Computed values

rev-vdW-DF2 run on the reaction Si2H6* + F* → SiH3SiH2* + HF* on Mo(110) precovered with 7.1 F per nm², 1.12 nm² cell (remark: the layer rearranges into a higher form than its reference, and a lower one may exist) finished: Si-H bond length in the transition state (breaking bond) = 2.12 Å, H-F separation at the saddle point for the nascent bond = 1.22 Å, magnitude of the imaginary frequency at the transition state in the rigid-slab approximation = 1009 cm⁻¹, net Bader charge of the adsorbate at the transition state = -0.82 e, ΔZPE‡ (forward) = -0.13 eV
PBE0-D3(BJ)//ωB97X-D3(BJ) run on intermediate of the gas-phase ligand exchange Cu(hfac)(vtms) + AlH3 → CuH(vtms) + AlH2(hfac), singlet, with both the old and the new bonds; hfac: hexafluoroacetylacetonate, vtms: vinyltrimethylsilane, SiC5H12 (remark: not checked against measurements) finished: H(298 K) − ΣH(free reactants, 298 K) = -145.0 kJ mol⁻¹
LC-ωPBE-D3(BJ)/SMD//B3LYP-D4 run on attack of HCl(aq) that breaks the Si–N bond of Si(OH)₃-N(SiH₃)₂ (a cluster representing silicon nitride), 3 additional explicit water molecules, 1 M preassociated etchant, direct pathway without adduct formation (remark: this method missed its lab check) finished: G_rel of the reactant complex (RC) at 25 °C, with the infinitely separated reactants set to zero = 17.4 kJ mol⁻¹, ΔG‡ relative to separated reactants (Si-Cl forming, Si-N breaking, 25 °C) = 59.7 kJ mol⁻¹, Gibbs free energy of the product complex relative to the separated reactants at 25 °C = 22.0 kJ mol⁻¹
r²SCAN+rVV10 run on bixbyite-structure In₂O₃(111) fluorinated to 3.4 F per nm², reaction In* + 3 F* + 3 CH4(g) → In vacancy + In(CH3)3(g) + 3 HF(g) at a top In atom (originally bonded to 3 O and 3 F), surface area of 1.78 nm² per cell (remark: this method missed its lab check on which materials etch) finished: net reaction energy per atom removed = 9.39 eV
r²SCAN run on polar o-ZrO₂ with 6.25% of the cations replaced by Gd and 1.56% of the O sites left vacant as compensation, (001) layer under equibiaxial strain of +1%, one Zr₃₀Gd₂O₆₃ special quasi-random cell, domain-wall-free switching with interchange of spacer and polar sublayers (remark: not checked against measurements) finished: transition-state energy for polarization switching, relative to the initial polar state = 21.2 meV per formula unit, ΔE between final and initial polarization states, E_final − E_initial, with dopants kept on their original sites = 0.9 meV per formula unit, half of the polarisation reversal 2P_s along the c-axis = 42.1 μC cm⁻²
transition-state theory on HSE06-D3(BJ)//r²SCAN+rVV10 run on methyl-terminated amorphous SiO₂ with residual OH (2.8 Si-CH₃ and 1.4 OH per nm²), a model of SiOCH, reaction [CH3O3S]* + Ru(EtCp)2 → EtCp* + [CH3O3S]Ru(EtCp) (Ru(EtCp)2 = bis(ethylcyclopentadienyl)ruthenium) at a full inhibitor layer of methanesulfonic acid (bound by MeSO3H + OH* → CH3SO3* + H2O; 0.7 per nm²), at a gas pressure of 10 Pa, in a 1.45 nm² simulation cell (remark: not checked against measurements; a higher saddle may lie on the way; from a constrained structure, not a true saddle; one patch of a glass that a learned potential made; the slab may have a lower form; with estimated vibrations) finished: log10 of the site-normalised net rate (s⁻¹) at 150 °C, parallel reactions not considered = -43.4, log10 of the site-normalised net rate (s⁻¹) at 250 °C, parallel reactions not considered = -35.3, log10 of the site-normalised net rate (s⁻¹) at 350 °C, parallel reactions not considered = -29.8
ωB97M-V//ωB97X-D3(BJ) run on the gas-phase dissociative electron attachment e⁻ + GeFBr2 → GeFBr + Br⁻ (remark: not checked against measurements) finished: Eth (thermochemical, 0 K) = -2.03 eV
PBE0-D3(BJ) run on gas-phase reaction SbH2(NH2) → SbH2 + NH2 (remark: not checked against measurements) finished: BDE at 298 K = 248.3 kJ mol⁻¹, entropy change of the reaction at 298 K and 1 bar = 145 J/(mol K)